Compound & Symmetry & Theory & Result & experiment \\
\hline
Sc₃CSb & Pm-3m, No. 221 & r²SCAN & density 4.85 g/cm³; energy above competing phases -13 meV/atom; cohesive energy 5.34 eV/atom; states at Fermi level 0.59 per eV per atom & - \\
LiSiC₂ & P-3m1, No. 164 & r²SCAN & density 1.62 g/cm³; energy above competing phases 428 meV/atom; cohesive energy 5.14 eV/atom & - \\
MgCaN & R3m, No. 160 & r²SCAN & density 2.25 g/cm³; energy above competing phases 144 meV/atom; cohesive energy 3.57 eV/atom; states at Fermi level 0.28 per eV per atom & - \\
Sr2Nb2O7 & Cmc21 & r²SCAN & density 5.15 g/cm³; energy above competing phases -9 meV/atom; cohesive energy 6.50 eV/atom & density 5.1 g/cm³ (X-ray density) \\
Na₃AsO₂S₂ & Cm, No. 8 & r2SCAN+rVV10 & density 2.65 g/cm³; energy above competing phases 45 meV/atom; cohesive energy 3.68 eV/atom & - \\
C2ON2 & Cmcm & r2SCAN+rVV10 & density 1.99 g/cm³; energy above competing phases 466 meV/atom; cohesive energy 5.54 eV/atom & - \\
tungsten(VI) oxytetrachloride & I4, No. 79 & r2SCAN+D4 & density 3.97 g/cm³ & density 3.95 g/cm³ (tetragonal) \\
alpha-MoB2 & P6/mmm & r²SCAN & density 7.43 g/cm³; energy above competing phases 176 meV/atom; states at Fermi level 0.49 per eV per atom & density 7780 kg/m³, or 7.78 g/cm³ (AlB2 type) \\
LuSb₂O₄Cl & R-3m, No. 166 & r²SCAN & density 6.72 g/cm³; energy above competing phases 110 meV/atom; cohesive energy 4.78 eV/atom & - \\
ZrSiTe & P4/nmm & r2SCAN+rVV10 & density 6.11 g/cm³; energy above competing phases -44 meV/atom; cohesive energy 5.33 eV/atom; states at Fermi level 0.22 per eV per atom & density 6.309 g/cm³ (tetragonal, X-ray density from lattice parameters) \\
WTe2O7 & Pmn21 & r2SCAN+D4 & density 5.82 g/cm³ & - \\
VSb & Cmcm & r²SCAN & density 6.82 g/cm³; energy above competing phases -19 meV/atom; cohesive energy 3.88 eV/atom; states at Fermi level 0.18 per eV per atom & - \\
ZnIr₃Mg₂ & P6₃/mmc, No. 194 & PBEsol & density 12.08 g/cm³; states at Fermi level 0.79 per eV per atom & - \\
double perovskite Ba₂NaIO₆ & - & r2SCAN+rVV10 & density 6.05 g/cm³; energy above competing phases -87 meV/atom; cohesive energy 4.50 eV/atom & - \\
MgS₂ & P-42₁m, No. 113 & r²SCAN & density 2.37 g/cm³; energy above competing phases 203 meV/atom; cohesive energy 3.46 eV/atom & - \\
Pd₄Rh₂H & P-3m1, No. 164 & r²SCAN & density 11.65 g/cm³; cohesive energy 4.19 eV/atom; states at Fermi level 1.143 per eV per atom & - \\